DFT results

formula & symmetry & system & theory & remark & result \\
\hline
clean Pt(111) & - & HfCl4 adsorbed on a full inhibitor layer of acetylacetone (enol) (bound by Hacac → C5H7O2* + ½ H2; 2.4 per nm²), A = 1.67 nm², P = 10 Pa & transition-state theory on r2SCAN+rVV10 & not checked against measurements; with estimated vibrations & log10 θ_mol,eq (fractional, non-reactive) at 250 °C -2.1 \\
ion-pair dissociation channel e⁻ + SnH2Cl → SnH2⁺ + Cl⁻ + e⁻ (gas phase, cation as loosely bound fragments) & - & - & ωB97M-V//ωB97X-D3(BJ) & not checked against measurements & 0 K thermochemical limit for the reaction 6.98 eV \\
α-cristobalite SiO2(101) with 4.9 Si-CH3 per nm² & - & recoil ejection of CH3 from the surface, kick along the outward normal to the group CH3 as a whole, which has 1 C-Si bond to the surface and whose C lies 0.70 Å below the highest atom, 1.63 nm² cell at 0 K & RPBE on r2SCAN geometries & not checked against measurements & ΔE for removal of neutral CH3 to infinity (all atoms frozen) 4.21 eV \\
an As dangling bond (backed by one As, one Ga and one In) near the interface of Al2O3 on As-terminated In0.5Ga0.5As(001) & - & 1.4 Å into the In0.5Ga0.5As from interface 2, the lower As-terminated (001) face of In0.5Ga0.5As against Al2O3, total charge 0, reaction: among the atoms of As• + HCl, a step that breaks As-H and forms As-H & r2SCAN & one path at one site in one model; not checked against measurements & reaction energy -0.12 eV \\
bare Ru(0001) & - & reaction Hf(NMe2)4 → C8H23HfN4* + H* (by C-H scission; Hf(NMe2)4 = tetrakis(dimethylamido)hafnium) at a full inhibitor layer of chlorotrimethylsilane (bound by SiMe3Cl → SiC3H8Cl* + ½ H2; 1.9 per nm²), 1.57 nm² cell, gas at 10 Pa & transition-state theory on optB88-vdW//r2SCAN+rVV10 & not checked against measurements; an unconfirmed saddle; other bonds change too; the inhibitors move aside, over an unknown barrier; with estimated vibrations & log10 of the reverse rate constant in s⁻¹ at 250 °C 6.5; log10 of the reaction probability at 250 °C 0.0 \\
clean Cu(111) & - & reaction Ru(EtCp)2 → Ru(EtCp)* + EtCp* (Ru(EtCp)2 = bis(ethylcyclopentadienyl)ruthenium) at a full inhibitor layer of butanethiol (bound by BuSH → C4H9S* + ½ H2; 6.1 per nm²), A = 1.48 nm², P = 10 Pa & transition-state theory on optB88-vdW//r2SCAN+rVV10 & not checked against measurements; a surface atom is drawn up, over an unknown barrier; from a constrained structure, not a true saddle; its electronic state is in doubt; the final products' energy is unknown; with estimated vibrations & log10 of the site-normalized net reaction rate in s⁻¹ at 150 °C, with competing channels neglected -44.1; log10 of the site-normalized net reaction rate in s⁻¹ at 250 °C, with competing channels neglected -35.8; log10 of the site-normalized net reaction rate in s⁻¹ at 350 °C, with competing channels neglected -30.1 \\
B1 N1 & F-43m & zinc interstitial (Zn(i)), +2 charge state, 1 × 10²⁰ defects per cm³, excluding phonon scattering by free carriers & r2SCAN + T-matrix and Boltzmann transport & this method missed its lab check on dopants that give free carriers; the defect's scattering is probably a little low & mean defect scattering rate of 3 THz phonons 1.5 ns⁻¹; mean defect scattering rate of 4 THz phonons 12 ns⁻¹; mean defect scattering rate of 6 THz phonons 160 ns⁻¹; mean defect scattering rate of 8 THz phonons 230 ns⁻¹; mean defect scattering rate of 12 THz phonons 120 ns⁻¹; mean defect scattering rate of 16 THz phonons 210 ns⁻¹ \\
wurtzite BeO & P63mc & P on Be's site, charge +3, no free-carrier scattering, 1e20 defects/cm³, averaged over directions & HSE06 (partly with r2SCAN force constants) + T-matrix and Boltzmann transport & the same calculation in r2SCAN missed its lab check on dopants that give free carriers; the defect's scattering is probably a little low; from a small supercell, whose images affect the defect strongly; the force constants are rough & drop in κ_lat at room temperature 61 %; Δ(1/κ) at room temperature 4.1 m K/kW \\
the transition state for diffusion of F into the Si-terminated CoSi2(111) surface & - & the most weakly bound atom of an adsorbed layer of 4.0 F atoms/nm² (2 per cell), with the others left on the surface, between its most stable site on the surface and that up to 2.58 Å deep & rev-vdW-DF2 & - & wavenumber ν̃ of the lower of two localised F modes across the path in a static lattice 240 cm^-1; F local vibrational mode (LVM) frequency, higher of two normal to the migration path, host frozen 285 cm^-1 \\
Si–O bond-breaking reaction between H2O and the organosilicate low-k model compound Si(CH3)(OH)2-OSi(OH)3 in the aqueous phase & - & +3 explicit H2O, pure H2O, associative & ωB97M-V/SMD//B3LYP-D4 & this method missed its lab check & Gibbs free energy barrier at 25 °C (largest rise from the reactants or any preceding minimum) 101.6 kJ mol⁻¹; log10 of the per-bond transition state theory rate in s⁻¹ at 25 °C in pure H2O -5.0 \\
β-Si3N4(0001) with 6.0 NH2 and 6.0 NH per nm² & - & reaction N-H* + SiH3(NiPr2) → N-SiH3* + HNiPr2 (first ligand exchange), 1.50 nm² cell & ωB97M-V//r2SCAN+rVV10 with a CCSD(T) cluster correction & not checked against measurements & adsorption energy before reaction, E(adsorbed) − E(separated) -0.60 eV; energy of the separated products relative to the separated reactants -0.45 eV; pre-desorption reaction energy, from separated reactants to adsorbed products -0.76 eV; desorption energy of the gas-phase product 0.30 eV \\
gas-phase dissociation SnMe3(tBu) → SnMe2(tBu) + CH3 & - & - & r2SCAN-D4//ωB97X-D3(BJ) & not checked against measurements & BDE at 0 K 2.66 eV \\
monoclinic HfO2 & - & palladium at the hafnium position (PdHf), charge 0, atom: O with 3 Hf at 2.06 to 2.11 Å, 2.8 Å from the defect & PBEsol ΔSCF on r2SCAN geometries & such values missed their lab check & O 1s XPS chemical shift vs. the equivalent site in the defect-free crystal -0.70 eV; O 1s XPS chemical shift vs. the mean of all oxygen sites in the defect-free crystal -0.46 eV \\
amorphous Al2O3 & - & reaction Al-O + HF → Al-F + H-O of one molecule with one Al-O bond, at one 1.88 Å bond picked for a low transition state, with the attacked Al bonded to 5 O, and the leaving O to 3 Al at angles of 94° and 131° to the bond & rev-vdW-DF2 on r2SCAN+rVV10 geometries & not checked against measurements; a learned potential made the glass; other bonds change too; the search is unsure in glasses with a metal & encounter complex energy relative to the infinitely separated molecule and glass -0.47 eV \\
Pd & Fm-3m & 60° dislocation with Burgers vector 1/2⟨110⟩, 1/2⟨110⟩(111) slip system, dislocation line along ⟨110⟩, dipole array with a core–core distance of 24 Å & PBEsol & not checked against measurements; includes a splitting whose width the cell sets & E_core (rc = b) 0.081 eV/Å \\
Si(001) surface covered with Si2N2O & - & Si dangling bond (backed by three Si, a centre of the Pb family) near the interface, 0.8 Å into the Si from interface 1, total charge 0, reaction: Si-H + HF → Si-F + H2 & HSE06 & one path at one site in one model; an end point may not be fully relaxed; the path dips below its start; not checked against measurements & reactant-state energy measured from the neutral passivated site and a gas-phase HF molecule at infinite separation 0.78 eV \\